## GaInNAs [Pm], +0.5% uniaxial strain along [010]
PBEsol results
length of lattice vector a: 6.074 Å
lattice parameter b: 3.679 Å
cell parameter along the c axis: 6.658 Å
volumetric mass density: 6.105 g/cm3
nearest-neighbor distance averaged over all atoms: 2.145 Å
d_min(Ga–first shell): 1.980 Å